First-principles data

With HSE06-D3(BJ)//r2SCAN+rVV10, we obtain for the reaction O-H* + HfCp(OMe)3 → O-Hf(OMe)3* + CpH (HfCp(OMe)3 = (cyclopentadienyl)trimethoxohafnium) on a-SiO2 (4.1 OH/nm²) (surface cell area 1.45 nm²) (remark: r2SCAN+rVV10 missed its lab check on barriers; one patch of a glass that a learned potential made; the adsorbed and transition states count from slightly different forms of the surface; the reference surface relaxed to a lower form; the slab has a lower form) an activation barrier (from the adsorbed state) of 1.33 eV.
With RPBE//r2SCAN+rVV10, we obtain for the reaction SiH4(g) → SiH3* + H* (dissociative adsorption; SiH3 goes to the Al adatom and H to the Al rest atom) at an adatom and the nearest rest atom (bare Al and bare Al) on clean AlN(0001)-2×2 with Al adatoms (1.00 nm² cell) (remark: r2SCAN+rVV10 missed its lab check on barriers; other bonds change too) an activation barrier (from an intermediate) of 0.42 eV and a transition-state energy (relative to the separated reactants) of 0.17 eV.
With HSE06-D3(BJ)//r2SCAN+rVV10 with a CCSD(T) cluster correction, we obtain for the etch step (*Si)3Si• + CH2F2(g) → (*Si)3SiF + CH2F(g) (the dangling bond taking F from CH2F2) on hydrogen-terminated silicon (111) with one Si-H bond per top-layer atom (cell area 1.15 nm²) (remark: this method missed its lab check on barriers; semilocal DFT tends to lower or remove radicals' barriers) an activation barrier (from the adsorbed state) of 1.43 eV, a transition-state energy (relative to the separated reactants) of 1.28 eV, a reverse barrier (from the adsorbed products) of 2.03 eV and an overall barrier (largest rise from any state to a later one, desorption included) of 1.43 eV.
With r2SCAN+rVV10, we obtain for the etch step (*N)3Si(NH2) + HF(g) + H2O(g) → (*N)2SiF(NH2) + *NH + H2O(g) (HF breaking the Si-N back bond, with H2O as the proton's relay) on amorphous Si3N4 with 4.3 NH2 and 4.3 NH per nm² (at the Si that starts bonded to N at 1.72, N at 1.75, N at 1.77 and N at 1.77 Å, whose 1.77 Å bond breaks, 1.16 nm² cell) (remark: this method missed its lab check on barriers; a lower path may exist; its edge-sharing tetrahedra may be unusually reactive; one patch of a glass that a learned potential made; one site of one small amorphous model; the surface is metastable, as it has a lower form) an activation barrier (from the adsorbed state) of 1.68 eV, a transition-state energy (relative to the separated reactants) of 0.27 eV and a reverse barrier (from the adsorbed products) of 1.97 eV.